DFT results

formula, symmetry, system, functional, remark, D(E) averaged from about 0.2 eV below to about 0.2 eV above EF [states/eV per atom]
Pd2Sc2Ca, P4/mbm, -, HISS, doubtful, 0.472
Si2C, I41/amd, -, r²SCAN-L, -, 0.119
Bi2Pd4Sr, -, "thin film exposing the (001) face, roughly 11 angstroms thick, using the ordered phase's crystallographic axes, outermost bismuth atoms replaced by antimony", LDA, -, 0.625
(100)-oriented Mo3Ta4 surface, C2/m, slab thickness = 5.1 Å, r²SCAN+rVV10, -, 0.966